* Ga3Al2P4As (space group R3m), on the lattice of In3Al2P4As: r2SCAN directional harmonic mean hole mass ⟨1/m_h*⟩⁻¹ 0.199 m₀
* C6N6Se3 (space group P21/m): BEEF-vdW directional harmonic mean hole mass ⟨1/m_h*⟩⁻¹ 0.711 m₀